Computed values

- SrMgSi2O6 [C2/c, monoclinic]: r²SCAN cell volume per atom 11.5 Å3/atom
- Rh5Ge3 [Pbam, orthorhombic]: r²SCAN elastic shear modulus 61 GPa, Young's modulus 165 GPa
- PbBi25MnThSe18S3 [P1, triclinic]: r²SCAN+rVV10 cell volume per atom 30.5 Å3/atom
- BaLuHO2 [Imma]: r²SCAN+U ΔSCF, scaled to measurement estimated energy of the first Ce³⁺ 4f–5d absorption band 1.95 eV